First-principles data

a C vacancy near the interface of SiO2 on 4H-SiC(11-20), 0.8 Å into the 4H-SiC from interface 2, at a site bonded to 1 O + 3 Si
functional: r2SCAN
remark: one site in one model; one charge is only metastable; the same calculation in HSE06 missed its lab check
thermodynamic transition level ε(-1/-2) relative to the 4H-SiC valence band maximum: 3.24 eV